PET-MAD (a learned potential) gives O adsorbed on monolayer Zn on V(110) under -4.5% strain a O adsorption energy at 1/4 ML of -2.50 eV, a O adsorption energy from 1/4 to 1/2 ML of -1.87 eV, a O adsorption energy from 1/2 to 1 ML of 0.0597 eV and a upright O vibration at 1/4 ML of 415 cm⁻¹.

a tunnelling model on r2SCAN (VASP, relaxed, spin orbit: False) gives the indium dopant replacing silicon at site 2 of atomic plane 2 (coordinated by 4 Si) at the interface between silicon and amorphous Ti0.50Si0.50, sample 25 a log10 of the contact resistivity in Ω cm² of -8.91.

ωB97M-V (Psi4) gives the elimination of CF2 from H2FSi-CF3 a barrier of 1.202 eV and a reaction energy of 0.555 eV.

hybrid DFT (HSE06) gives Pb moving from Si²⁺ to Si⁴⁺ across S-substituted O site 26 (159° Si-O-Si angle) at the rough interface of SiO2 on (001)-oriented Si a formation energy relative to the atom in crystalline Si of 1.06 eV and an energy change in the hop of 0.122 eV.

PET-MAD (a learned potential) predicts that O adsorbed on monolayer Ru on Ag(111) under -4.5% strain has a O adsorption energy at 1/4 ML of -4.33 eV, a O adsorption energy from 1/4 to 1/2 ML of -3.91 eV, a O adsorption energy from 1/2 to 1 ML of -3.08 eV and a upright O vibration at 1/4 ML of 461 cm⁻¹.

PET-MAD (a learned potential) gives N hopping along Si⁰-Ge(for Si³⁺)-CH2(for O) at a Si(110)/SiO2 interface, model A (entry 19: Si-Si 2.37 Å, Si-O-Si 139°) an energy change in the hop of -0.492 eV and a migration barrier of 3.82 eV.

PET-OMATPES (a learned potential) predicts that a Σ5(210) grain boundary in Co with B in hole 1 has a segregation energy per defect of -2.44 eV, a boundary energy of -1.34 J/m² and an excess volume of 0.442 Å.

r2SCAN (VASP, relaxed) predicts that the gallium dopant replacing silicon at site 1 of atomic plane 3 (coordinated by 4 Si) at the interface between silicon and amorphous Ti0.50Si0.50, sample 22 has a segregation energy from the bulk of -0.294 eV, a shift of the electron barrier of 0.573 eV and a volume added by the dopant of 1.33 Å³.